Calculated properties

Q: What does HSE06-D3(BJ)//r2SCAN+rVV10 with a ωB97M-V cluster correction give for the etch step (*Ge)2(*GeH)GeH + Br(g) → (*Ge)2(*GeH)Ge• + HBr(g) (Br• taking H) on hydrogen-passivated Ge(100)-2×1 surface with one hydrogen atom on each dimer atom (simulation box with 1.28 nm² in-plane area) (remark: not checked against measurements; the path is probably at a poor site; without the halogen atom's spin-orbit coupling)?
A: The E(separated products) − E(separated reactants) is -0.70 eV and the reaction energy before product desorption (relative to isolated reactants) is -0.92 eV.

Task: estimate the r2SCAN with semicore states result for a Ga atom (bonded to 5 O at 1.88 to 2.02 Å) (the lower in coupling of 2 such) in amorphous In-Ga-O with In:Ga = 1:5 (defect-free, melt-quenched sample 8) (remark: such values missed their lab check; a learned potential made the glass; the sign means little, as η is near 1).
Answer: C_Q(⁷¹Ga) 7.9 MHz

Task: estimate the DD-PBE0 on r2SCAN geometries result for an extra Co atom in amorphous Zr2Al2O7 (mean over cells' lowest sites) (remark: not checked against measurements; a learned potential made the glass; an electronic state is unsure; this method may prefer other sites; charge or spin leaves the guest in some cells).
Answer: acceptor ionization energy (0/−) 5.14 eV

Q: What does r2SCAN+rVV10//rev-vdW-DF2 give for the reaction SiH3CH3* → SiH2CH3* + H* on Si-terminated tetragonal MoSi2(112) precovered with 1.8 C6H6 per nm² (1.65 nm² cell) (remark: the same calculation in rev-vdW-DF2 missed its lab check on clean surfaces' barriers; the clean surface's cell may differ in width)?
A: The ΔEa,app (covered − clean), with gas-phase reference states is 0.12 eV.

Task: estimate the HSE06 on r2SCAN geometries result for Ag interstitial in a-Al2O3 (total charge +1, sample mean over the set of cells) (remark: not checked against measurements; a learned potential made the glass; a lower path may be missing; the glass settles at the lowest site, which raises the barrier).
Answer: migration barrier over 10 Å from the lowest-energy site 2.47 eV

Q: What does harmonic transition-state theory on rev-vdW-DF2 give for the reaction AlH3(N(CH3)3)* → AlH2(N(CH3)3)* + H* on Ru(0001) precovered with 5.9 Cl per nm² (1.02 nm² cell) (remark: this method missed its lab check on clean surfaces' barriers; no saddle, as the path falls straight to the products; may be too fast, as any rise to the separated fragments isn't counted)?
A: The log10(kf/s⁻¹) at 200 °C is 12.3, the log10(kf/s⁻¹) at 300 °C is 12.2, the log10(kf/s⁻¹) at 400 °C is 12.2 and the log10 of the reactive sticking coefficient at 300 °C, neglecting site blocking by the layer is 0.0.

Q: What does r2SCAN+rVV10 give for hexagonal La2O3(0001) dosed from the pristine state to 5.8 adsorbed HF per nm² (periodic surface cell, 1.20 nm² in area) (remark: a rebuilt layer, which a real surface needn't reach)?
A: The mean q_Bader of added F (bound to 4 La, at least one of them > 0.6 Å above the F) is -0.83 e and the average F-La bond length for added F bonded to 4 La (at least one of them more than 0.6 Å above the F) is 2.491 Å.

Task: estimate the HSE06 result for tetragonal (P42/nmc) HfO2 doped with Sr on 3.12% of the cation sites, with compensating vacancies on 1.56% and uncompensated vacancies on 3.12% of the O sites (zero stress, one Hf31SrO61 special quasirandom structure (SQS)) (remark: not checked against measurements; the tetragonal cell is distorted, and is tetragonal only on average).
Answer: orientationally averaged ε∞ 4.69